Relaxed structures from a DFT study of the aqueous equilibrium [Pt(H2O)4]²⁺ + C10H12N2O8⁴⁻ ⇌ [Pt(C10H12N2O8)]²⁻ + 4 H2O; ligand, in any protonation state: ethylenediaminetetraacetate

They can include metastable forms and fragments. Learned potentials proposed many of the starting structures.

A dissolved species (10 C, 12 H, 2 N, 8 O and 1 Pt atoms, charge -2, singlet), relaxed in B3LYP-D4 in a continuum of water:
33
pbc="F F F"
Pt 1.207 -0.083 -0.853
O 3.083 0.714 -0.591
C 3.304 1.062 0.642
O 4.374 1.542 1.022
C 2.186 0.794 1.653
N 0.845 0.702 0.995
C 0.181 2.038 0.933
C -0.253 2.681 2.27
O -0.834 3.791 2.131
O -0.014 2.101 3.356
C -0.035 -0.397 1.546
C -1.162 -0.745 0.576
N -0.673 -0.884 -0.855
C -1.569 -0.165 -1.811
C -3.027 -0.662 -1.92
O -3.711 -0.047 -2.783
O -3.43 -1.591 -1.178
C -0.412 -2.279 -1.323
C 0.583 -2.262 -2.493
O 1.408 -1.257 -2.542
O 0.592 -3.183 -3.313
H 2.191 1.56 2.436
H 2.414 -0.173 2.123
H -0.706 1.962 0.292
H 0.875 2.728 0.435
H 0.617 -1.265 1.706
H -0.463 -0.096 2.511
H -1.926 0.04 0.58
H -1.643 -1.676 0.9
H -1.591 0.894 -1.521
H -1.118 -0.218 -2.81
H 0.048 -2.845 -0.5
H -1.342 -2.78 -1.617

A dissolved species (10 C, 14 H, 2 N, 9 O and 1 Pt atoms, charge -2, singlet), relaxed in B3LYP-D4 in a continuum of water:
36
pbc="F F F"
Pt 0.553 0.252 -1.081
O -1.318 -4.096 -1.044
C -1.096 -2.87 -0.838
O -1.787 -1.917 -1.269
C 0.161 -2.616 0.012
N 0.492 -1.215 0.413
C 1.782 -1.246 1.186
C 3.073 -1.802 0.559
O 3.982 -2.017 1.389
O 3.189 -2 -0.689
C -0.569 -0.692 1.361
C -0.52 0.821 1.468
N -0.654 1.406 0.092
C -2.062 1.345 -0.418
C -3.135 2.155 0.343
O -2.822 2.853 1.337
O -4.292 2.03 -0.142
C -0.096 2.782 -0.079
C 0.319 3.011 -1.536
O 0.614 1.949 -2.229
O 0.394 4.152 -1.993
H 0.077 -3.217 0.932
H 1.012 -3.009 -0.557
H 1.604 -1.843 2.093
H 2.011 -0.223 1.511
H -1.539 -1.019 0.977
H -0.423 -1.149 2.351
H 0.434 1.171 1.881
H -1.328 1.18 2.116
H -2.374 0.296 -0.441
H -2.058 1.693 -1.459
H -0.815 3.544 0.241
H 0.81 2.872 0.538
O 1.73 -0.883 -2.367
H 2.278 -0.311 -2.929
H 2.373 -1.386 -1.727

A dissolved species (10 C, 12 H, 2 N, 8 O and 1 Pt atoms, charge -2, singlet), relaxed in B3LYP-D4 in a continuum of water:
33
pbc="F F F"
Pt 0.432 1.336 -0.151
O 3.912 -2.576 -0.444
C 3.007 -2.174 0.335
O 2.662 -2.716 1.413
C 2.301 -0.887 -0.151
N 1.211 -0.336 0.715
C 1.767 0.155 2.009
C 2.464 1.507 1.786
O 2.073 2.208 0.761
O 3.329 1.893 2.575
C 0.024 -1.266 0.775
C -0.8 -1.143 -0.508
N -1.226 0.29 -0.712
C -1.479 0.741 -2.111
C -1.252 2.258 -2.209
O -0.458 2.791 -1.325
O -1.79 2.905 -3.109
C -2.373 0.659 0.176
C -3.724 -0.047 -0.081
O -4.641 0.32 0.702
O -3.829 -0.897 -0.998
H 1.888 -1.084 -1.148
H 3.067 -0.11 -0.274
H 0.936 0.318 2.71
H 2.466 -0.565 2.45
H -0.567 -0.987 1.655
H 0.36 -2.302 0.903
H -1.68 -1.795 -0.448
H -0.215 -1.439 -1.387
H -2.492 0.485 -2.443
H -0.753 0.25 -2.775
H -2.539 1.741 0.089
H -2.084 0.467 1.217

A dissolved species (10 C, 14 H, 2 N, 9 O and 1 Pt atoms, charge -2, singlet), relaxed in B3LYP-D4 in a continuum of water:
36
pbc="F F F"
Pt 0.531 0.323 -1.182
O -0.108 -3.44 2.029
C -0.276 -3.597 0.795
O -0.632 -4.665 0.226
C -0.061 -2.423 -0.185
N 0.432 -1.115 0.348
C 1.742 -1.232 1.077
C 2.9 -2.035 0.464
O 3.715 -2.486 1.296
O 3.021 -2.179 -0.794
C -0.582 -0.521 1.311
C -0.518 0.993 1.331
N -0.699 1.503 -0.068
C -2.109 1.375 -0.559
C -3.201 2.179 0.182
O -4.359 1.994 -0.279
O -2.896 2.931 1.14
C -0.185 2.886 -0.312
C 0.245 3.052 -1.771
O 0.583 1.964 -2.403
O 0.296 4.169 -2.286
H 0.639 -2.763 -0.956
H -1.02 -2.227 -0.682
H 1.539 -1.68 2.055
H 2.121 -0.214 1.246
H -1.572 -0.863 0.988
H -0.408 -0.915 2.319
H 0.458 1.35 1.684
H -1.296 1.396 1.991
H -2.393 0.316 -0.537
H -2.125 1.683 -1.613
H -0.934 3.64 -0.042
H 0.708 3.042 0.311
O 1.753 -0.808 -2.426
H 2.366 -0.233 -2.914
H 2.327 -1.399 -1.786

A dissolved species (10 C, 12 H, 2 N, 8 O and 1 Pt atoms, charge -2, singlet), relaxed in B3LYP-D4 in a continuum of water:
33
pbc="F F F"
Pt -1.088 0.797 -0.167
O -2.559 -1.105 2.352
C -1.413 -1.585 2.519
O -0.919 -1.966 3.616
C -0.478 -1.784 1.317
N -0.896 -1.223 -0.002
C -2.197 -1.798 -0.468
C -3.374 -0.845 -0.253
O -3.103 0.423 -0.148
O -4.527 -1.283 -0.271
C 0.223 -1.417 -1.001
C 1.399 -0.479 -0.715
N 0.942 0.933 -0.388
C 1.595 1.454 0.851
C 3.132 1.601 0.831
O 3.612 2.076 1.896
O 3.782 1.251 -0.184
C 1.067 1.917 -1.508
C 0.07 3.068 -1.326
O -1.016 2.798 -0.663
O 0.299 4.172 -1.825
H 0.495 -1.36 1.584
H -0.334 -2.87 1.181
H -2.131 -1.972 -1.552
H -2.395 -2.761 0.02
H 0.572 -2.462 -0.975
H -0.197 -1.215 -1.993
H 1.985 -0.838 0.137
H 2.065 -0.463 -1.587
H 1.162 2.438 1.076
H 1.326 0.786 1.679
H 2.09 2.302 -1.585
H 0.812 1.408 -2.449

A dissolved species with 12 outer waters (10 C, 36 H, 2 N, 20 O and 1 Pt atoms, charge -2, singlet), relaxed in B3LYP-D4 in a continuum of water:
69
pbc="F F F"
Pt 1.225 -1.703 -0.889
O 3.173 -1.169 -0.506
C 3.298 -0.57 0.63
O 4.387 -0.148 1.05
C 2.054 -0.436 1.504
N 0.801 -0.476 0.685
C 0.394 0.891 0.254
C -0.159 1.835 1.329
O -0.703 2.877 0.875
O -0.034 1.557 2.552
C -0.319 -1.28 1.308
C -1.374 -1.65 0.268
N -0.758 -2.167 -1.022
C -1.377 -1.508 -2.21
C -2.893 -1.681 -2.385
O -3.392 -0.939 -3.285
O -3.519 -2.506 -1.684
C -0.726 -3.654 -1.183
C 0.39 -4.048 -2.157
O 1.395 -3.235 -2.263
O 0.317 -5.115 -2.778
H 2.109 0.477 2.103
H 2.057 -1.294 2.19
H -0.359 0.815 -0.536
H 1.273 1.378 -0.192
H 0.144 -2.181 1.729
H -0.789 -0.716 2.124
H -1.975 -0.771 0.008
H -2.051 -2.404 0.689
H -1.155 -0.436 -2.156
H -0.891 -1.892 -3.117
H -0.493 -4.106 -0.208
H -1.694 -4.036 -1.528
O -1.548 3.148 4.201
H -1.796 2.599 4.96
H -1.036 2.545 3.602
O 2.52 -5.825 -4.313
H 2.291 -6.69 -4.685
H 1.737 -5.571 -3.771
O 4.288 2.31 2.419
H 4.337 1.426 1.999
H 3.552 2.241 3.069
O 0.726 5.092 1.78
H 0.123 4.367 1.503
H 0.76 5.019 2.762
O 2.112 2.271 4.142
H 2.169 1.645 4.88
H 1.359 1.956 3.59
O -5.977 -0.891 -4.098
H -5.989 -1.264 -4.993
H -5.025 -0.929 -3.818
O 3.04 4.03 0.577
H 2.258 4.397 1.048
H 3.471 3.426 1.223
O -2.385 1.59 -3.47
H -2.746 0.668 -3.48
H -2.961 2.093 -4.065
O -2.904 2.347 -0.812
H -2.647 2.112 -1.73
H -2.069 2.537 -0.334
O 0.747 4.693 4.561
H -0.136 4.256 4.553
H 1.359 3.925 4.539
O -6.238 -2.826 -2.036
H -6.373 -2.204 -2.78
H -5.267 -2.743 -1.874
O 6.655 -0.663 -0.471
H 7.388 -0.316 0.058
H 5.851 -0.477 0.067

A dissolved species with 12 outer waters (10 C, 36 H, 2 N, 20 O and 1 Pt atoms, charge -2, singlet), relaxed in B3LYP-D4 in a continuum of water:
69
pbc="F F F"
Pt 0.996 -0.352 -0.63
O 2.912 0.347 -0.857
C 3.46 0.677 0.272
O 4.635 1.043 0.371
C 2.603 0.54 1.53
N 1.139 0.501 1.217
C 0.536 1.862 1.26
C 0.444 2.542 2.634
O -0.192 3.64 2.62
O 0.98 2.022 3.637
C 0.371 -0.536 2.009
C -0.976 -0.841 1.359
N -0.857 -1.051 -0.142
C -1.913 -0.302 -0.884
C -3.374 -0.689 -0.605
O -4.226 -0.018 -1.249
O -3.635 -1.607 0.212
C -0.788 -2.473 -0.597
C -0.078 -2.557 -1.952
O 0.729 -1.591 -2.259
O -0.266 -3.537 -2.684
H 2.838 1.345 2.234
H 2.889 -0.413 1.998
H -0.472 1.822 0.834
H 1.129 2.511 0.601
H 1 -1.434 2.033
H 0.213 -0.191 3.039
H -1.673 -0.01 1.513
H -1.411 -1.731 1.829
H -1.795 0.764 -0.657
H -1.731 -0.422 -1.96
H -0.187 -3.044 0.126
H -1.787 -2.922 -0.656
O -6.227 -2.255 0.483
H -5.262 -2.01 0.396
H -6.235 -3.068 1.009
O 4.441 -0.688 -2.932
H 3.832 -0.287 -2.276
H 5.32 -0.437 -2.572
O 2.805 -3.439 0.076
H 3.243 -4.189 0.502
H 3.187 -3.412 -0.838
O 1.903 -4.127 -4.269
H 1.906 -3.561 -5.056
H 1.082 -3.877 -3.779
O -1.01 3.133 -1.911
H -1.867 2.749 -2.202
H -1.212 3.597 -1.069
O 3.873 -3.348 -2.449
H 4.098 -2.407 -2.649
H 3.196 -3.6 -3.119
O -1.566 4.532 0.464
H -1.065 4.18 1.246
H -2.5 4.418 0.697
O -0.479 5.383 4.679
H -1.427 5.421 4.872
H -0.395 4.734 3.932
O 6.6 0.335 -1.463
H 7.149 -0.32 -1.005
H 5.921 0.604 -0.8
O -3.424 2.025 -2.83
H -4.148 2.669 -2.82
H -3.73 1.281 -2.245
O 0.939 3.34 6.06
H 0.439 4.141 5.799
H 0.969 2.832 5.213
O -7.097 -2.638 -2.111
H -7.96 -3.075 -2.059
H -6.813 -2.531 -1.171
